Calculated properties

PbO (Pmn21), on the lattice of SnO | PBE+D3(BJ) | average nearest-neighbor distance 2.255 Å
PdCo3 (Pm-3m) | PBEsol | average nearest-neighbor distance 2.539 Å | lattice parameter a 3.591 Å | mean Co-site bond distance (CN = 12) 2.539 Å
CoAl (Pm-3m), on the lattice of IrAl | PBE | average nearest-neighbor distance 2.612 Å | mean Co-site bond distance (CN = 8) 2.612 Å
NbTiGe₂Si₂ (F222), +2% axial strain along [010] at fixed cross-section | PBEsol | average nearest-neighbor distance 2.574 Å | shortest Ge nearest-neighbour distance 2.557 Å | longest center-to-vertex distance in the Ge coordination polyhedron 2.899 Å
CoTiSi (P-62m), ε_biax = -3.6% in the (11-20) plane, all other strains zero | PBE | average nearest-neighbor distance 2.348 Å | shortest Ti nearest-neighbour distance 2.491 Å | longest center-to-vertex distance in the Ti coordination polyhedron 3.090 Å
InGa2AlO6 (Cm), +1.6% biaxial strain in the (001) plane, other dimensions held | PBEsol | average nearest-neighbor distance 1.870 Å | shortest Al nearest-neighbour distance 1.767 Å | longest center-to-vertex distance in the Al coordination polyhedron 1.827 Å
GaAuO₂ (P3m1), lattice fixed to that of AgGaO₂ | PBE | average nearest-neighbor distance 1.966 Å | mean Au-site bond distance (CN = 4) 2.365 Å
MnRh2O4 (Fd-3m), +2.25% shear strain between [001] and [110] | PBE | average nearest-neighbor distance 2.051 Å | shortest O nearest-neighbour distance 2.040 Å | longest center-to-vertex distance in the O coordination polyhedron 2.073 Å
Rh₄CuZnO₈ (F-43m), ε_biax = -3.6% in the (111) plane, all other strains zero | PBE | average nearest-neighbor distance 1.974 Å | shortest Zn nearest-neighbour distance 1.947 Å | longest center-to-vertex distance in the Zn coordination polyhedron 1.951 Å
AlIn₅P₄As₂ (P3m1), ε_biax = -3% in the (0001) plane, all other strains zero | r2SCAN | average nearest-neighbor distance 2.476 Å | shortest Al nearest-neighbour distance 2.344 Å | longest center-to-vertex distance in the Al coordination polyhedron 2.457 Å
VTa2NbO8 (Cmm2), +2% biaxial strain in the (001) plane, other dimensions held | PBEsol | average nearest-neighbor distance 2.019 Å | shortest O nearest-neighbour distance 1.995 Å | longest center-to-vertex distance in the O coordination polyhedron 2.123 Å
MgB₂Cl₈ (P-3m1), lattice fixed to that of MgB₂Br₈ | PBE+D3(BJ) | average nearest-neighbor distance 1.933 Å | mean radius of the first coordination shell around the chlorine site 1.884 Å
Ga₂Zn₃Pt₃ (Pm), lattice fixed to that of Pt₃Hg₃Ga₂ | PBE | average nearest-neighbor distance 2.544 Å | mean radius of the first coordination shell around the zinc site 2.782 Å
NbGeC₂ (P3m1), lattice fixed to that of NbSiC₂ | PBEsol | average nearest-neighbor distance 1.974 Å | mean Ge-site bond distance (CN = 4) 1.954 Å
VHf₂CN₂ (I4mm) | PBEsol (remark: not the ground state) | average nearest-neighbor distance 2.129 Å | lattice parameter a 3.133 Å | unit cell dimension c 13.22 Å | mean V-site bond distance (CN = 6) 2.193 Å
Ge3Si (P-3m1), +2% biaxial strain in the (11-20) plane, other dimensions held | LDA | average nearest-neighbor distance 2.430 Å | shortest Ge nearest-neighbour distance 2.422 Å | longest center-to-vertex distance in the Ge coordination polyhedron 2.491 Å